First-principles data

When a Cd_Bi center (site 2 of 2) in a sheet of ScBi₂SbTe₆ (1 in 4) is calculated with DFT (PBEsol) (remark: doubtful), the work function is 5.12 eV.
When the (100) surface of FeB-type HfSi (space group Pnma) (10.2 Å film) is calculated with DFT (PBEsol), the work function is 2.90 eV.
We ran DFT (r2SCAN) on PtNiSi₂(010) (space group Pmn2₁, no. 31) (10.8 Å film) and found that its work function is 4.94 eV.
When B2 YAu(110) (space group Pm3̄m, no. 221) (7.6 Å film) is calculated with DFT (PBE), the work function is 3.28 eV.
In the lab, Mo2N (phase not stated) shows a work function of 5.33 eV. When the (10-11) surface of Mo2N (space group R-3m) (9.8 Å film) is calculated with DFT-LDA, the work function is 4.33 eV.
When IrCoGeSi(100) (space group P2₁, no. 4) (4.7 Å film) is calculated with DFT (r2SCAN), the work function is 4.70 eV.
We ran DFT (PBEsol) on orthorhombic PdSi(010) (6.9 Å film) and found that its work function is 4.71 eV.
When a slab cut parallel to the (112̄0) plane of SrAl₂Si₂ (about 8 Å thick (on the ordered crystal's own axes), with Y for the outermost Sr) is calculated with DFT (PBE), the work function is 4.02 eV.
We ran DFT (PBE) on FeMoSi₂(001) (space group P2₁, no. 4) (9.4 Å film) and found that its work function is 3.62 eV.
We ran revPBE on Hf₆Al₂CN(110) (space group C2/m, no. 12) (12.7 Å film) and found that its work function is 2.71 eV.
We ran DFT-LDA on Fe₃CoPtNi(112̄0) (space group P3m1, no. 156) (7.9 Å film) and found that its work function is 5.29 eV.
We ran DFT (PBEsol) on a Fe_W center (next to 6 S) in a sheet of W₂MoS₄Se₂ (25% Fe) and found that its work function is 4.70 eV.